Computed values

Task: estimate the WC result for a neutral zinc vacancy (VZn) (site 3 of 3) in Zn$_6$S$_2$Se$_3$Te (P$\bar{4}$m2) (vs. pure elements, 24 atoms/cell) (remark: doubtful: it includes the strain energy of another functional's geometry).
Answer: formation energy 3.51 eV